First-principles data

When the reaction Co(CO)* → Co* + CO* on Si-terminated CoSi2(111) precovered with 2.7 Co per nm² (1.12 nm² cell) is calculated with r2SCAN+rVV10//rev-vdW-DF2 (remark: the same calculation in rev-vdW-DF2 missed its lab check on clean surfaces' barriers; may include the slab's own magnetism; only an estimate, as no saddle converged), the activation barrier from the adsorbed reactant is 1.18 eV and the energy of the transition state less that on the clean surface, both relative to the gas is -0.18 eV.